Compound & System & Theory & Remark & Energy of the final state relative to the neutral passivated site alone and a hole at the valence edge of 4H-SiC [eV] \\
\hline
near-interface Si dangling bond with three C neighbours in SiO2 on the polar 4H-SiC surfaces & 0.8 Å into the 4H-SiC from interface 1, the Si face, (0001), of 4H-SiC against SiO2, total charge +1, reaction: Si-H → bare Si + H in a nearby bond & r2SCAN & one path at one site in one model; an end point may not be fully relaxed; the same calculation in HSE06 missed its lab check & 2.42 \\